Calculated properties

rev-vdW-DF2 run on ZnRh2NiC (space group P4/mmm) finished: volume = 12.1 Å³/atom
r²SCAN run on HgCd4SeTe4 (space group R3m) finished: lattice constant a = 4.583 Å, lattice constant c = 56.02 Å, density = 6.060 g/cm³, mean distance to the nearest neighbour = 2.783 Å, shortest distance from Te to its first shell of neighbours = 2.821 Å, longest distance from Te to its first shell of neighbours = 2.844 Å
HSE06 run on HfZrHg2 (space group P4mm) finished: lowest optical phonon at the zone centre (negative if imaginary) = 82.20 cm⁻¹
rVV10 run on In3Ga3Se2STe3 (space group P1) finished: energy of formation = -0.38 eV/atom
PBEsol run on Ti4AuIn3 (space group P4/mmm), in the unit cell of Zr4AuIn3 finished: resistivity from phonons at 300 K (in the basal plane) = 38.38 μΩ cm, resistivity from phonons at 300 K (along c) = 88.55 μΩ cm, electrons' mean free path at 300 K = 3.639 nm
r²SCAN run on Sc2Mn2Ni3Rh (space group Fmmm) finished: lattice constant a = 6.606 Å, lattice constant b = 8.220 Å, lattice constant c = 8.394 Å, density = 6.976 g/cm³, mean distance to the nearest neighbour = 2.636 Å
HSE06 run on Li2Nb2Se3S (space group P3m1), +1.5% uniaxial strain along [11-20] finished: calculated smallest direct gap = 1.431 eV, energy relative to the unstrained cell = 1.881 meV/atom, uniaxial stress, positive in tension = 2.295 GPa
PET-OMAD-S (machine-learned potential) run on CdZr2Au3 (space group P4/mmm) finished: elastic constant C44 = 58.82 GPa, Poisson's ratio (Hill average) = 0.404
HSE06 run on TaWMoP3 (space group R3) finished: density of states within about 0.2 eV of the Fermi level = 0.406 states/eV per atom
HSEsol run on AlBAsSb (space group R3m), under an applied pressure of 2 GPa finished: density of states within about 0.2 eV of the Fermi level = 0.232 states/eV per atom, mean Fermi velocity = 11.72 10⁵ m/s
mBJ run on GaAsO4 (space group Cmmm) finished: hole mass (harmonic mean over directions) = 1.626 m_e
HSE06 run on BaSrNi2Ru2Ge4 (space group C222) finished: density of states within about 0.2 eV of the Fermi level = 0.234 states/eV per atom
LDA run on PtAg3 (space group Pm-3m), +2% biaxial strain in the (111) plane (remark: without LO-TO splitting) finished: top optical phonon = 191 cm-1
DD-PBE0 run on CsRbH2Te2 (space group Pm), in the unit cell of CsRbH2Se2 finished: calculated smallest direct gap = 4.075 eV
HSE06 run on Ge2SSe2Te (space group P3m1) (remark: doubtful: it includes the strain energy of another functional's geometry) finished: energy of formation = -0.05 eV/atom
PBEsol run on ScCuSe2 (space group Pnma) finished: bulk modulus = 68 GPa